1. CH₃ adsorbed on Ir(111) already carrying 7.8 Cl adatoms per square nanometre, 1.03 nm² cell: r2SCAN+rVV10//rev-vdW-DF2 (remark: the same calculation in rev-vdW-DF2 missed its lab check on clean surfaces; the layer rearranges into a higher form than its reference, and a lower one may exist; the search may have missed a lower arrangement of the layer) adsorption energy (negative values indicate binding) -1.65 eV, coverage-induced change in adsorption energy from the clean surface (positive if weaker) 0.51 eV
2. AlI(ads) on (Al,Ir)-terminated IrAl(110) with Cl preadsorbed at 7.8 nm⁻², 1.02 nm² cell: r2SCAN+rVV10//rev-vdW-DF2 (remark: the same calculation in rev-vdW-DF2 missed its lab check on clean surfaces; the layer rearranges into a higher form than its reference, and a lower one may exist) adsorption energy (negative values indicate binding) -3.73 eV, coverage-induced change in adsorption energy from the clean surface (positive if weaker) 0.26 eV
3. CF2 adsorbed on α-quartz SiO2(10-10) with 7.6 vicinal silanols per nm², coverage 0.76 per nm², intact: RPBE-D3//r2SCAN+rVV10 (remark: the same calculation in r2SCAN+rVV10 missed its lab check; at best metastable, as a reacted form is lower in r2SCAN+rVV10) E_ads (negative for stable adsorption) -0.30 eV
4. SiMe2(NMe2)2 adsorbed on bare wurtzite ZnO(10-10), coverage 0.75 per nm², intact: HSE06-D3//r2SCAN+rVV10 (remark: not checked against measurements) E_ads (negative for stable adsorption) -2.04 eV
5. (CH₃)₃CNH₂ on CO-precovered Rh(111) (7.9 CO/nm²), 1.01 nm² cell: RPBE//rev-vdW-DF2 (remark: the same calculation in rev-vdW-DF2 missed its lab check on clean surfaces) adsorption energy (negative values indicate binding) 0.26 eV, coverage-induced change in adsorption energy from the clean surface (positive if weaker) 0.57 eV
6. CH₃CHCH₂ adsorbed on Al/Cu-terminated θ-CuAl₂(101): optB88-vdW//rev-vdW-DF2 (remark: the same calculation in rev-vdW-DF2 missed its lab check) adsorption energy (negative values indicate binding) -0.47 eV, ΔE_form (ref. CH₄(g) and H₂(g)) 2.33 eV
7. PH₃ adsorbed on GaN(10-10), with one F on each top Ga and one H on each top N, coverage 1.01 per nm², intact: HSE06-D3//r2SCAN+rVV10 (remark: not checked against measurements) E_ads (negative for stable adsorption) -0.49 eV
8. AlH(CH₃)₂ adsorbed on the CO-precovered Al-terminated RuAl(100) surface (11.2 CO/nm²), 1.07 nm² cell: rev-vdW-DF2 (remark: this method missed its lab check on clean surfaces; an adsorbed state may be short-lived) adsorption energy (negative values indicate binding) -0.29 eV
9. WF₆ on p(2×2)-O/Pt(111), 0.25 ML O in fcc hollows, coverage 0.94 per nm², intact: r2SCAN+rVV10 (remark: not checked against measurements) E_ads (negative for stable adsorption) -0.46 eV
10. SiMe3(NMe2) adsorbed on bare diamond(100), with symmetric dimers (2×1), coverage 0.99 per nm², intact: ωB97M-V//r2SCAN+rVV10 (remark: the same calculation in r2SCAN+rVV10 missed its lab check; at best metastable, as a reacted form is lower in r2SCAN+rVV10) E_ads (negative for stable adsorption) -0.71 eV
11. octafluorocyclobutane adsorbed on hydroxylated rutile SnO2(110), with 4.7 terminal OH and 4.7 bridging OH per nm², coverage 0.78 per nm², intact: r2SCAN+rVV10 (remark: not checked against measurements; depends on the slab's thickness) E_ads (negative for stable adsorption) -0.49 eV
12. MoF₃* on Si-terminated Mo₃Si(110) precovered with 17.7 Si*/nm², 1.35 nm² cell: rev-vdW-DF2 (remark: this method missed its lab check on clean surfaces; an adsorbed state may be short-lived; the search may have missed a lower arrangement of the layer) adsorption energy (negative values indicate binding) -3.06 eV, coverage-induced change in adsorption energy from the clean surface (positive if weaker) 0.74 eV